DFT results

[PBE] Cd4 S1 Se2 Te2 Zn1 (space group Cm, no. 8): energy of formation = -0.55 eV per atom
[r2SCAN] Ge1 Hf1 Si3 Ti1 (space group C2, no. 5): energy of formation = -0.44 eV per atom
[r2SCAN] 4H-niobium diselenide (space group P-6m2, no. 187), 2D slab, 1 ML (remark: doubtful: it includes the strain energy of another functional's geometry): energy of formation = -0.97 eV per atom
[MACE-MPA-0 (machine-learned potential)] MgCdZn2O4 (space group P3m1): energy of formation = -1.73 eV per atom
[PBEsol] TaNb2V3N6 (space group P31m): energy of formation = -0.96 eV per atom
[PBE] CuAlTe2 (space group R-3m): energy of formation = -0.15 eV per atom
[MACE-MPA-0 (machine-learned potential)] Hf3 Se7 Te1 Zr1 (space group Cm, no. 8) (remark: doubtful: it includes the strain energy of another functional's geometry): energy of formation = -1.27 eV per atom
[PBE] Pt1 Sn4 (space group Ccce, no. 68): energy of formation = -0.27 eV per atom
[PBE] SrPbS2O6 (space group Pm): energy of formation = -1.75 eV per atom
[LAK] Lu3 O6 Y1 (space group R3, no. 146) (remark: doubtful: it includes the strain energy of another functional's geometry): energy of formation = -3.79 eV per atom
[PET-OMat-S (machine-learned potential)] Ge5 Nb1 Si1 W2 (space group Cm, no. 8): energy of formation = -0.09 eV per atom
[r2SCAN] TaWMoP3 (space group P3m1) (remark: doubtful: it includes the strain energy of another functional's geometry): energy of formation = -0.70 eV per atom